DFT results

Calculations on a Zn atom (bonded to 5 O; to 4 O without the defect; 2.99 Å from the defect) at an O vacancy (charge +2; the missing O was bonded to 1 In, 1 Ga and 1 Zn; nearest metals Zn at 2.4 Å, In at 2.5 Å, Ga at 2.7 Å, Zn at 3.0 Å and In at 3.2 Å) in reduced-density amorphous InGaZnO$_4$ (ρ = 5.53 g cm⁻³) with DFT (r2SCAN) (remark: such values missed their lab check; a learned potential made the glass) yield a nuclear quadrupole coupling constant C_Q of ⁶⁷Zn of -20.7 MHz and an EFG asymmetry parameter η of 0.84.
Calculations on a Zn atom (bonded to 4 O; 3.94 Å from the defect) at an O vacancy holding one H (charge -1; as H on metal; the missing O was bonded to 3 In and 1 Zn; nearest metals Zn at 1.8 Å, In at 1.8 Å, In at 2.2 Å, Zn at 2.9 Å and In at 3.2 Å) in amorphous In-Zn oxide (In:Zn = 2:1) with DFT (r2SCAN) (remark: such values missed their lab check; a learned potential made the glass; it may ionize in a larger cell; metals trap two of the electrons, and in HSE06 such forms are almost never as stable as charge +1) yield a nuclear quadrupole coupling constant C_Q of ⁶⁷Zn of -15.3 MHz and an EFG asymmetry parameter η of 0.55.
Calculations on a Zn atom (bonded to 5 O at 1.98 to 2.12 Å) in amorphous oxide with a metal composition of In:Ga:Zn = 1:1:2 (melt-quench model no. 6, without defects) with HSE06 on r²SCAN geometries (remark: such values missed their lab check; a learned potential made the glass) yield a nuclear quadrupole coupling constant C_Q of ⁶⁷Zn of 24.4 MHz.
Calculations on a Zn atom (bonded to 4 O at 1.89 to 2.00 Å) in amorphous oxide with a metal composition of In:Ga:Zn = 1:3:6 (melt-quench model no. 4, without defects) with r²SCAN with semicore states (remark: such values missed their lab check; a learned potential made the glass) yield a nuclear quadrupole coupling constant C_Q of ⁶⁷Zn of -27.9 MHz.
With LAK on r²SCAN geometries, we obtain for a Zn atom (bonded to 4 O; 3.87 Å from the defect) at an O vacancy holding one H (charge -1; as H on metal; the missing O was bonded to 4 In; nearest metals In at 1.9 Å, In at 2.1 Å, In at 2.3 Å, In at 2.6 Å and Zn at 3.1 Å) in amorphous indium zinc oxide with an atomic In:Zn ratio of 1:1 (remark: such values missed their lab check; a learned potential made the glass; it may ionize in a larger cell; metals trap two of the electrons, and in HSE06 such forms are almost never as stable as charge +1) a nuclear quadrupole coupling constant C_Q of ⁶⁷Zn of 26.7 MHz.
Calculations on a Zn atom (bonded to 4 O; 3.99 Å from the defect) (the lower in coupling of 2 such) at an O vacancy holding one H (charge -1; as H on metal; the missing O was bonded to 1 In and 3 Zn; nearest metals Zn at 1.5 Å, Zn at 1.7 Å, Zn at 1.8 Å, Zn at 2.6 Å and Zn at 2.9 Å) in amorphous indium zinc oxide with an atomic In:Zn ratio of 1:3 with HSE06 on r²SCAN geometries (remark: such values missed their lab check; a learned potential made the glass; metals trap two of the electrons, and in HSE06 such forms are almost never as stable as charge +1) yield a nuclear quadrupole coupling constant C_Q of ⁶⁷Zn of -21.5 MHz.
With DFT (r2SCAN), we obtain for a Zn atom (bonded to 5 O; to 4 O without the defect; 2.63 Å from the defect) at interstitial H (charge -1; as a hydroxyl; nearest metals Zn at 2.3 Å, Ga at 2.5 Å, Ga at 2.5 Å, Zn at 2.6 Å and Zn at 2.8 Å) in amorphous In-Ga-Zn oxide (In:Ga:Zn = 2:1:2) (remark: such values missed their lab check; a learned potential made the glass; metals trap two of the electrons, and in HSE06 such forms are almost never as stable as charge +1) a nuclear quadrupole coupling constant C_Q of ⁶⁷Zn of 14.4 MHz and an EFG asymmetry parameter η of 0.61.
Calculations on a Zn atom (bonded to 4 O at 1.92 to 2.12 Å) in amorphous oxide with a metal composition of In:Ga:Zn = 3:1:2 (melt-quench model no. 7, without defects) with HSE06 on r²SCAN geometries (remark: such values missed their lab check; a learned potential made the glass) yield a nuclear quadrupole coupling constant C_Q of ⁶⁷Zn of -28.7 MHz.